DFT results

Sc3PdGa2 in P4/mmm
functional: r2SCAN+SOC
volume: 18.4 Å³ per atom

MnTa2F12 in P-1, no. 2
functional: rVV10
lowest optical phonon at the zone centre (negative if imaginary): 58.40 cm⁻¹